Task: estimate the optB88-vdW//rev-vdW-DF2 result for SiHCl3 adsorbed on the Mo (321) facet (remark: the same calculation in rev-vdW-DF2 missed its lab check on binding energies; some starts fell apart, so it may be short-lived).
Answer: harmonic ΔG_ads at 200 °C, 10 Pa 0.27 eV, harmonic ΔG_ads at 300 °C, 10 Pa 0.51 eV and harmonic ΔG_ads at 400 °C, 10 Pa 0.74 eV

Task: estimate the r2SCAN+rVV10//rev-vdW-DF2 result for Al[iPrNC(CH3)NiPr]I2 on the (110) face of CoAl exposing both Al and Co atoms (iPr-amd: N,N'-diisopropylacetamidinate) (remark: the same calculation in rev-vdW-DF2 missed its lab check on binding energies; an adsorbate has partly split; the slab's lower magnetic state isn't used).
Answer: harmonic ΔG_ads at 200 °C, 10 Pa -2.41 eV, harmonic ΔG_ads at 300 °C, 10 Pa -2.11 eV and harmonic ΔG_ads at 400 °C, 10 Pa -1.80 eV

Q: What does r2SCAN+rVV10//rev-vdW-DF2 give for ZnF2 adsorbed on the Rh (111) facet (remark: the same calculation in rev-vdW-DF2 missed its lab check on binding energies; some starts fell apart, so it may be short-lived; the slab's lower magnetic state isn't used)?
A: The harmonic ΔG_ads at 200 °C, 10 Pa is -0.62 eV, the harmonic ΔG_ads at 300 °C, 10 Pa is -0.41 eV and the harmonic ΔG_ads at 400 °C, 10 Pa is -0.21 eV.

Task: estimate the r2SCAN+rVV10//rev-vdW-DF2 result for N2H4 adsorbed on Ir(111) (remark: the same calculation in rev-vdW-DF2 missed its lab check on binding energies).
Answer: harmonic ΔG_ads at 200 °C, 10 Pa -0.68 eV, harmonic ΔG_ads at 300 °C, 10 Pa -0.42 eV and harmonic ΔG_ads at 400 °C, 10 Pa -0.16 eV

Q: What does rev-vdW-DF2 give for CH2CO adsorbed on the Ru (0001) facet (remark: this method missed its lab check on binding energies)?
A: The harmonic ΔG_ads at 200 °C, 10 Pa is -0.74 eV, the harmonic ΔG_ads at 300 °C, 10 Pa is -0.47 eV and the harmonic ΔG_ads at 400 °C, 10 Pa is -0.20 eV.

Q: What does r2SCAN+rVV10//rev-vdW-DF2 give for MoOBr2 adsorbed on Si-terminated hexagonal MoSi2(10-11) (remark: the same calculation in rev-vdW-DF2 missed its lab check on binding energies)?
A: The harmonic ΔG_ads at 200 °C, 10 Pa is -2.95 eV, the harmonic ΔG_ads at 300 °C, 10 Pa is -2.64 eV and the harmonic ΔG_ads at 400 °C, 10 Pa is -2.34 eV.

Q: What does rev-vdW-DF2 give for C2H6 adsorbed on Al-terminated θ-CuAl2(001) (remark: this method missed its lab check on binding energies)?
A: The harmonic ΔG_ads at 200 °C, 10 Pa is 0.72 eV, the harmonic ΔG_ads at 300 °C, 10 Pa is 0.90 eV and the harmonic ΔG_ads at 400 °C, 10 Pa is 1.07 eV.

Task: estimate the r2SCAN+rVV10//rev-vdW-DF2 result for ring-closed C(CH2CH3)CH2CH2CH2CH adsorbed on the silicon-terminated (111) face of NiSi2 (remark: the same calculation in rev-vdW-DF2 missed its lab check on binding energies).
Answer: harmonic ΔG_ads at 200 °C, 10 Pa 0.22 eV, harmonic ΔG_ads at 300 °C, 10 Pa 0.51 eV and harmonic ΔG_ads at 400 °C, 10 Pa 0.81 eV